Simulation summary

Task: estimate the r²SCAN+rVV10 result for Al2Se5 (space group C2/m) (remark: has imaginary modes; without LO-TO splitting).
Answer: highest-frequency Γ mode without LO–TO splitting 457 cm-1

Task: estimate the r²SCAN result for Hf5Al3N (space group P63/mcm) (remark: has imaginary modes; without LO-TO splitting).
Answer: highest-frequency Γ mode without LO–TO splitting 579 cm-1

Q: What does r²SCAN give for Sr4RhTaO8 (space group Cmmm) (remark: without LO-TO splitting)?
A: The highest-frequency Γ mode without LO–TO splitting is 887 cm-1.

Task: estimate the r²SCAN result for Er2(C2O4)(HPO3)2·4H2O (space group P-1) (remark: without LO-TO splitting).
Answer: highest-frequency Γ mode without LO–TO splitting 3689 cm-1